DFT results

## AlN, substitutional Ir impurity at the Al site, N↑ − N↓ equivalent to 1 μB at q = -3 and 0 μB at q = -4
DD-r2SCAN results
remark: an unsure charge correction
generalized coordinate change ΔQ, charge states -3/-4: 4.17 amu^½ Å
maximum ionic displacement between the -3 and -4 charge states: 0.26 angstrom